Simulation summary

DFT-PBEsol predicts that ordered Cs2Hf0.5Zr0.5I3.5Br2.5 (P1, triclinic) has an energy relative to the composition-weighted average of Cs4HfZrI12 and Cs4HfZrBr12 in their R-3m forms of 5.705 meV/atom.
DFT-r2SCAN predicts that Cs4HfZrIBr11 (Cm) (remark: doubtful: it includes the strain energy of another functional's geometry) has an energy relative to the composition-weighted average of Cs4HfZrI12 and Cs4HfZrBr12 in their R-3m forms of 3.164 meV/atom.
DFT-r2SCAN predicts that ordered Cs2Hf0.5Zr0.5I4Br2 (C2/m, monoclinic) (remark: doubtful: it includes the strain energy of another functional's geometry) has an energy relative to the composition-weighted average of Cs4HfZrI12 and Cs4HfZrBr12 in their R-3m forms of 4.198 meV/atom.